Computed values

PBEsol on HSE06 geometries run on bixbyite diindium trioxide in Ia-3, no. 206, Al_In center, charge +1, spin 1/2, on the In site with 6 O at a mean 2.19 Å, about C2 symmetry, nucleus: In with 6 O at 2.13 to 2.25 Å, 4.21 Å from the atom with the most spin, mean of 2 alike (remark: the isotropic part lacks core polarization) finished: isotropic ¹¹⁵In hyperfine coupling a = -10.3 MHz, axial ¹¹⁵In hyperfine coupling b (A∥ = a + 2b) = 0.46 MHz
DFT-HSE06 run on InGaZnO4 in P2/m, Se on O's site, Ga and Zn ordered in rows, charge +1, spin 1/2, on the O site with 2 Ga and 2 Zn at a mean 2.03 Å, about Cs symmetry, nucleus: In with 6 O at 2.12 to 2.27 Å, 3.44 Å from the atom with the most spin (remark: this charge is never the stable one; the isotropic part lacks core polarization) finished: isotropic ¹¹⁵In hyperfine coupling a = -31.1 MHz, axial ¹¹⁵In hyperfine coupling b (A∥ = a + 2b) = -0.62 MHz